DFT results

pristine Ru(0001), C atom (bonded to H, 2 C and Ru; one of 4 alike) of intact adsorbed tricarbonyl(1,3-cyclohexadiene)ruthenium, θ = 0.99 nm⁻²
functional: r2SCAN ΔSCF on r2SCAN+rVV10 geometries
remark: not checked against measurements; at best metastable, as a reacted form is lower; a charge-transfer final state, so the main line may lie higher
core-level C 1s binding-energy shift (relative to C bonded to H, 2 C and Ru in gaseous Ru(chd)(CO)3, a mean over 4 such atoms, after adding the adsorbate-free surface's work function): -1.55 eV
final-state (screening) part of the C 1s shift (relative to C bonded to H, 2 C and Ru in gaseous Ru(chd)(CO)3, a mean over 4 such atoms, after adding the adsorbate-free surface's work function): -2.16 eV

distorted cubic TaN(100) without adsorbates, C atom (bonded to H, 2 C and Pt) of intact adsorbed Pt(MeCp)Me3, θ = 0.65 nm⁻²
functional: PBEsol ΔSCF on r2SCAN+rVV10 geometries
remark: not checked against measurements; the thin slab distorts; the surface is metastable, as it has a lower form; partly dissociated, with a bond stretched by over 18%; the slab is probably too thin, so it may be 0.4 eV off
core-level C 1s binding-energy shift (relative to C bonded to H, 2 C and Pt in gaseous Pt(MeCp)Me3, 1.42, 1.43 and 2.33 Å from its heavy neighbours, after adding the adsorbate-free surface's work function): -1.75 eV

low-cristobalite SiO2 (101) facet terminated by single silanols at 4.9/nm², C atom (in C7H12NOZr; bonded to 3 H and N; one of 2 alike) of the adsorbed product of the step O-Zr(C5H5)(NMe2)2* + H2O → O-Zr(C5H5)(NMe2)(OH)* + HNMe2 (earlier: ZrCp(NMe2)3 binds at O-H and loses NMe2 as HNMe2), θ = 0.61 nm⁻²
functional: PBEsol ΔSCF on r2SCAN+rVV10 geometries
remark: not checked against measurements; the product may have lower forms
C 1s core-level shift relative to C bonded to 3 H and N in gas-phase ZrCp(NMe2)3: 0.24 eV

fluorinated ZnO(10-10) surface of wurtzite, 11.9 F per nm², C atom (bonded to 2 O and C) of intact adsorbed acetic acid, θ = 0.75 nm⁻²
functional: HSE06 ΔSCF on r2SCAN+rVV10 geometries
remark: not checked against measurements; the surface is metastable, as it has a lower form; less sure, as electrons probably drifted into a level that the hole pulls down
C 1s binding energy shift relative to C bonded to 2 O and C in gas-phase AcOH: 0.46 eV

bare, unpassivated (-111) surface of the monoclinic polymorph of ZrO2, C atom (in C12H29N3Ta; bonded to 2 H, N and C; one of 4 alike) of reacted Ta(NtBu)(NEt2)3 (split into C12H29N3Ta (on O and Zr) and C4H10N (on Zr)), θ = 0.56 nm⁻²
functional: r2SCAN ΔSCF on r2SCAN+rVV10 geometries
remark: not checked against measurements; other products may be lower
core-level C 1s binding-energy shift (relative to C bonded to 2 H, N and C in gaseous Ta(NtBu)(NEt2)3, a mean over 6 such atoms): 0.35 eV
initial-state part of the C 1s shift (relative to C bonded to 2 H, N and C in gaseous Ta(NtBu)(NEt2)3, a mean over 6 such atoms): 1.29 eV
final-state (screening) part of the C 1s shift (relative to C bonded to 2 H, N and C in gaseous Ta(NtBu)(NEt2)3, a mean over 6 such atoms): -0.94 eV

clean anatase-TiO2(101) slab, C atom (in C3H7O; bonded to H, O and 2 C) of the adsorbed product of the step Ti(OiPr)4 → Ti(OiPr)3* + OiPr*, θ = 0.86 nm⁻²
functional: HSE06 ΔSCF on r2SCAN+rVV10 geometries
remark: not checked against measurements; the product may have lower forms
core-level C 1s binding-energy shift (relative to C bonded to H, O and 2 C in gaseous Ti(OiPr)4): -0.09 eV

hydroxylated MgO(111) surface with 13.1 bridging OH groups per nm², C atom (bonded to 2 H, C and Zn; one of 2 alike) of intact adsorbed ZnEt2, θ = 1.09 nm⁻²
functional: HSE06 ΔSCF on r2SCAN+rVV10 geometries
remark: not checked against measurements
C 1s BE shift from C bonded to 2 H, C and Zn in gaseous ZnEt2: -2.72 eV

pristine Cu(111), C atom (bonded to 2 H, N and C; one of 4 alike) of intact adsorbed Zr(NEtMe)4, θ = 0.67 nm⁻²
functional: RPBE ΔSCF on r2SCAN+rVV10 geometries
remark: not checked against measurements
core-level C 1s binding-energy shift (relative to C bonded to 2 H, N and C in gaseous Zr(NEtMe)4, after adding the adsorbate-free surface's work function): -0.49 eV

amorphous Al2O3 with 7.2 OH per nm², C atom (in a molecule with no bond to the surface; bonded to H, 2 C and Pt; one of 4 alike) of intact adsorbed Pt(MeCp)Me3, coverage 0.90 per nm²
functional: HSE06 ΔSCF on r2SCAN+rVV10 geometries
remark: not checked against measurements; one small patch, and a learned potential made the glass; the surface is metastable, as it has a lower form
core-level C 1s binding-energy shift (relative to C bonded to H, 2 C and Pt in gaseous Pt(MeCp)Me3, a mean over 4 such atoms): -0.79 eV

amorphous HfO2 bearing 6.7 OH groups per square nanometer, C atom (bonded to 3 H and N) of intact adsorbed HNEtMe, θ = 0.84 nm⁻²
functional: r2SCAN ΔSCF on r2SCAN+rVV10 geometries
remark: not checked against measurements; one small patch, and a learned potential made the glass
core-level C 1s binding-energy shift (relative to C bonded to 3 H and N in gaseous HNEtMe): -0.86 eV
initial-state part of the C 1s shift (relative to C bonded to 3 H and N in gaseous HNEtMe): 0.55 eV
final-state (screening) part of the C 1s shift (relative to C bonded to 3 H and N in gaseous HNEtMe): -1.41 eV

pristine W(110), C atom (bonded to 3 H and Pt; one of 2 alike) of intact adsorbed Pt(MeCp)Me3, θ = 0.88 nm⁻²
functional: r2SCAN ΔSCF on r2SCAN+rVV10 geometries
remark: not checked against measurements; partly dissociated, with a bond stretched by over 18%; at best metastable, as a reacted form is lower
C 1s XPS chemical shift vs. C bonded to 3 H and Pt in gas-phase (MeCp)PtMe3 (adsorbate-free surface work function added): -1.30 eV
initial-state part of the C 1s shift (relative to C bonded to 3 H and Pt in gaseous Pt(MeCp)Me3, after adding the adsorbate-free surface's work function): 0.94 eV
final-state (screening) part of the C 1s shift (relative to C bonded to 3 H and Pt in gaseous Pt(MeCp)Me3, after adding the adsorbate-free surface's work function): -2.24 eV

β-Si3N4(0001) (6.0 OH/nm², 6.0 NH/nm²), C atom (in C12H33N4Zr; bonded to 3 H and N; C-N 1.45 Å) of reacted Zr(NEtMe)4 (turned into C12H33N4Zr (with H from the slab, on O)), θ = 0.67 nm⁻²
functional: PBEsol ΔSCF on r2SCAN+rVV10 geometries
remark: not checked against measurements; the surface is metastable, as it has a lower form; other products may be lower
C 1s BE shift relative to the average over 4 C atoms with 3 H and one N neighbor in free Zr(NEtMe)4 molecules: -0.24 eV

Si(100)-(2×1), with one F on each dimer atom, C atom (bonded to 3 H and Al; C-Al 1.97 Å; one of 2 alike) of intact adsorbed AlMe3, coverage 0.85 per nm²
functional: HSE06 ΔSCF on r2SCAN+rVV10 geometries
remark: not checked against measurements; at best metastable, as a reacted form is lower
C 1s core-electron binding energy shift (ΔCEBE) relative to C attached to 3 H and Al in an isolated Al(CH3)3 molecule: -1.23 eV

amorphous InGaZnO4 bearing 6.9 OH groups per square nanometer, C atom (in C8H19N2Ta; bonded to 2 H, N and C; one of 2 alike) of the adsorbed product of the step O-H* + O-Ta(NtBu)(NEt2)2* → (O)2Ta(NtBu)(NEt2)* + HNEt2 (earlier: Ta(NtBu)(NEt2)3 binds at O-H and loses NEt2 as HNEt2), θ = 0.86 nm⁻²
functional: PBEsol ΔSCF on r2SCAN+rVV10 geometries
remark: not checked against measurements; one small patch, and a learned potential made the glass; the surface is metastable, as it has a lower form; the product may have lower forms
core-level C 1s binding-energy shift (relative to C bonded to 2 H, N and C in gaseous Ta(NtBu)(NEt2)3, a mean over 6 such atoms): -1.00 eV